Computed values

- alpha-Sn in Fd-3m: r²SCAN+rVV10 (remark: the same as without the splitting, since it has no polar mode) top Γ-point phonon frequency ν_max with the long-range dipole-dipole (LO-TO) correction 192 1/cm; vs experiment: zone-centre LO phonon = 6 THz (α, 90 K, inelastic neutron scattering)
- cubic gallium monoarsenide: r²SCAN0 top Γ-point phonon frequency ν_max with the long-range dipole-dipole (LO-TO) correction 300 1/cm, zone-center LO phonon frequency 300 1/cm; vs experiment: zone-centre LO phonon = 285 cm⁻¹ (298 K, neutron scattering)
- Na2IrO3 in C2/m: optB88-vdW (remark: the same as without the splitting, since it is a metal in optB88-vdW) top Γ-point phonon frequency ν_max with the long-range dipole-dipole (LO-TO) correction 525 1/cm
- zirconium silicon sulfide in P4/nmm: rev-vdW-DF2 (remark: the same as without the splitting, since it is a metal in rev-vdW-DF2) top Γ-point phonon frequency ν_max with the long-range dipole-dipole (LO-TO) correction 342 1/cm
- cubic BaF2 in Fm-3m: r²SCAN+D4 top Γ-point phonon frequency ν_max with the long-range dipole-dipole (LO-TO) correction 343 1/cm, zone-center LO phonon frequency 343 1/cm; vs experiment: zone-centre LO phonon = 334 cm⁻¹ (fluorite, far-IR reflectance)
- MnWO4 in P2/c: BLYP top Γ-point phonon frequency ν_max with the long-range dipole-dipole (LO-TO) correction 780 1/cm
- scheelite-type strontium tungsten oxide: DFT (r2SCAN) top Γ-point phonon frequency ν_max with the long-range dipole-dipole (LO-TO) correction 933 1/cm
- Al2W3O12 in Pbcn: PBE+U top Γ-point phonon frequency ν_max with the long-range dipole-dipole (LO-TO) correction 1020 1/cm
- hcp elemental magnesium in P6_3/mmc: optB88-vdW (remark: the same as without the splitting, since it has no polar mode) top Γ-point phonon frequency ν_max with the long-range dipole-dipole (LO-TO) correction 237 1/cm
- 312 MAX phase Ti3GeC2: MS2 (remark: the same as without the splitting, since it is a metal in MS2) top Γ-point phonon frequency ν_max with the long-range dipole-dipole (LO-TO) correction 682 1/cm
- hexagonal close-packed zinc metal: OFR2 (remark: the same as without the splitting, since it has no polar mode) top Γ-point phonon frequency ν_max with the long-range dipole-dipole (LO-TO) correction 130 1/cm
- Td-tungsten(IV) telluride: optB86b-vdW (remark: the same as without the splitting, since it is a metal in optB86b-vdW) top Γ-point phonon frequency ν_max with the long-range dipole-dipole (LO-TO) correction 232 1/cm